Si nitride Si-N scission by HF (Si(OH)F2-NHSiH3 cluster, aqueous phase), 3 further explicit waters, etchant at 1 mol/L, associative path | DLPNO-CCSD(T)/CBS//B3LYP-D4 plus ωB97M-V/SMD solvation (remark: this method missed its lab check; ωB97M-V's Si-N barriers are far below those from measured etch rates) | Gibbs energy barrier at 25 °C (largest rise from the reactants or any minimum reached first) 44.8 kJ/mol | log10 of the Eyring rate per bond in s⁻¹ (25 °C, 1 mol/L of etchant) 4.9
hydrolysis of Si(OH)F2–OSiH3 (a cluster mimicking SiO2) at the Si–O bond promoted by H3PO4(aq), 3 further explicit waters, etchant at 1 mol/L, associative path | r2SCAN-D4/SMD//B3LYP-D4 (remark: this method missed its lab check) | Gibbs energy barrier at 25 °C (largest rise from the reactants or any minimum reached first) 50.2 kJ/mol | log10 of the Eyring rate per bond in s⁻¹ (25 °C, 1 mol/L of etchant) 4.0
aqueous oxidation of the Si-H bond of SiH-H on an edge of a ten-atom cage cut from silicon and capped with H, as on a (100) face (a cluster model of silicon) by peracetic acid, 3 further explicit waters, etchant at 1 mol/L, an alternative to the lowest path found, one-step oxidation | LC-ωPBE-D3(BJ)/SMD//B3LYP-D4 (remark: this method missed its lab check) | Gibbs energy barrier at 25 °C (largest rise from the reactants or any minimum reached first) 165.6 kJ/mol
aqueous Si(OH)3-OSiH3 + H3PO4 reaction (Si–O cleavage, SiO2 cluster model), 3 further explicit waters, etchant at 1 mol/L, associative path | ωB97M-V/SMD//B3LYP-D4 (remark: this method missed its lab check) | Gibbs energy barrier at 25 °C (largest rise from the reactants or any minimum reached first) 69.3 kJ/mol | log10 of the Eyring rate per bond in s⁻¹ (25 °C, 1 mol/L of etchant) 0.7 | log10 of the second-order Eyring rate constant per bond in L mol⁻¹ s⁻¹ (25 °C, dilute limit) 0.7
the aqueous cleavage of the W-O bond of WO2(OH)-OWO2OH (a cluster model of WO3) by H2O2 (keeping its O-O bond), 3 further explicit waters, etchant at 1 mol/L, a path on which the metal first binds the new group | r2SCAN-D4/SMD//B3LYP-D4 (remark: this method missed its lab check; a lower path may exist; the metal has fewer neighbors than in many solids, so may react far more easily than its film; the metal may hold too few waters; ωB97M-V's barriers on metals are below measured ones; forms with a further bridge, which can be much lower, were left out) | Gibbs energy barrier at 25 °C (largest rise from the reactants or any minimum reached first) 49.9 kJ/mol | log10 of the Eyring rate per bond in s⁻¹ (25 °C, 1 mol/L of etchant) 4.0
aqueous-phase Si–F scission of Si(OH)F2-F by the OH⁻ ion, 3 further explicit waters, etchant at 1 mol/L, an alternative to the lowest path found, associative path | LC-ωPBE-D3(BJ)/SMD//B3LYP-D4 (remark: this method missed its lab check) | Gibbs energy barrier at 25 °C (largest rise from the reactants or any minimum reached first) 48.7 kJ/mol
aqueous cleavage of the Si-H bond of Si(OSiH3)(SiH3)(OH)-H (a cluster model of silicon with oxygen) by F⁻, 3 further explicit waters, etchant at 1 mol/L, associative path | DLPNO-CCSD(T)/CBS//B3LYP-D4 plus ωB97M-V/SMD solvation (remark: this method missed its lab check) | Gibbs energy barrier at 25 °C (largest rise from the reactants or any minimum reached first) 77.5 kJ/mol | log10 of the Eyring rate per bond in s⁻¹ (25 °C, 1 mol/L of etchant) -0.8
the aqueous cleavage of the Sn-O bond of Sn(OH)3-OSn(OH)3 (a cluster model of SnO2) by water, 3 further explicit waters, in pure water, hydrolysis | PBE0-D3(BJ)/SMD//B3LYP-D4 (remark: this method missed its lab check; the metal has fewer neighbors than in many solids, so may react far more easily than its film; the metal may hold too few waters; ωB97M-V's barriers on metals are below measured ones; forms with a further bridge, which can be much lower, were left out) | Gibbs energy barrier at 25 °C (largest rise from the reactants or any minimum reached first) 40.9 kJ/mol | log10 of the Eyring rate per bond in s⁻¹ (25 °C, in pure water) 5.6
water-induced Ga–As bond scission in aqueous Ga(OH)2(H2O)-AsH2 (a molecular model of GaAs), 1 further explicit water, in pure water, hydrolysis | r2SCAN-D4/SMD//B3LYP-D4 (remark: this method missed its lab check; the metal has fewer neighbors than in many solids, so may react far more easily than its film; the metal may hold too few waters; ωB97M-V's barriers on metals are below measured ones) | Gibbs energy barrier at 25 °C (largest rise from the reactants or any minimum reached first) 64.0 kJ/mol | log10 of the Eyring rate per bond in s⁻¹ (25 °C, in pure water) 1.6
aqueous cleavage of the Si-O bond of Si(OSiH3)2(SiH3)-OSiH3 (a cluster model of silicon's native oxide) by HF2⁻, 3 further explicit waters, etchant at 1 mol/L, associative path | r2SCAN-D4/SMD//B3LYP-D4 (remark: this method missed its lab check) | Gibbs energy barrier at 25 °C (largest rise from the reactants or any minimum reached first) 51.6 kJ/mol | log10 of the Eyring rate per bond in s⁻¹ (25 °C, 1 mol/L of etchant) 3.8
aqueous cleavage of the Si-N bond of SiF2-NH in the ring SiF2NH(SiH2NH)2 (a cluster model of silicon nitride) by F⁻, 3 further explicit waters, etchant at 1 mol/L, an alternative to the lowest path found, associative path | r2SCAN-D4/SMD//B3LYP-D4 (remark: this method missed its lab check; ωB97M-V's Si-N barriers are far below those from measured etch rates) | Gibbs energy barrier at 25 °C (largest rise from the reactants or any minimum reached first) 70.5 kJ/mol
HF-mediated Si–N bond breaking with H3O⁺ participation in the Si(NH2)2F-NH2 cluster model of SiN_x in aqueous media, 3 further explicit waters, etchant at 1 mol/L, its parts already together, associative path | r2SCAN-D4/SMD//B3LYP-D4 (remark: this method missed its lab check; a lower path may exist; ωB97M-V's Si-N barriers are far below those from measured etch rates) | Gibbs energy barrier at 25 °C (largest rise from the reactants or any minimum reached first) 52.6 kJ/mol | log10 of the Eyring rate per bond in s⁻¹ (25 °C, 1 mol/L of preassociated etchant) 3.6
Si–N bond scission by NH4⁺/HF2⁻ in water for the Si(NH2)3-NHSiH3 cluster model of silicon nitride, 3 further explicit waters, etchant at 1 mol/L, its parts already together, associative path | ωB97M-V/C-PCM//B3LYP-D4 (remark: this method missed its lab check; probably overstates the barrier, as another protonated group would leave first; ωB97M-V's Si-N barriers are far below those from measured etch rates) | Gibbs energy barrier at 25 °C (largest rise from the reactants or any minimum reached first, even off the path) 43.6 kJ/mol | log10 of the Eyring rate per bond in s⁻¹ (25 °C, 1 mol/L of preassociated etchant) 5.1
Si–O bond cleavage by HF in the low-k organosilicate cluster model Si(CH3)2(OH)-OH in aqueous solution, 3 further explicit waters, etchant at 1 mol/L, an alternative to the lowest path found, direct path with no adduct | PBE0-D3(BJ)/SMD//B3LYP-D4 (remark: this method missed its lab check) | Gibbs energy barrier at 25 °C (largest rise from the reactants or any minimum reached first) 97.3 kJ/mol
scission by aqueous OH⁻ of the Ge–N bond in a Ge(OH)3-NHGe(OH)3 cluster modeling the oxidized surface of germanium nitride, 3 further explicit waters, etchant at 1 mol/L, associative path | LC-ωPBE-D3(BJ)/SMD//B3LYP-D4 (remark: this method missed its lab check) | Gibbs energy barrier at 25 °C (largest rise from the reactants or any minimum reached first) 24.7 kJ/mol | log10 of the Eyring rate per bond in s⁻¹ (25 °C, 1 mol/L of etchant) 8.5
aqueous Si-Si bond oxidation by H2O2 with added NH3 in the Si(SiH3)F2-SiH3 cluster used to model silicon, 3 further explicit waters, etchant at 1 mol/L, its parts already together, multistep oxidation | ωB97M-V/SMD//B3LYP-D4 (remark: this method missed its lab check) | Gibbs energy barrier at 25 °C (largest rise from the reactants or any minimum reached first) 33.6 kJ/mol | log10 of the Eyring rate per bond in s⁻¹ (25 °C, 1 mol/L of preassociated etchant) 6.9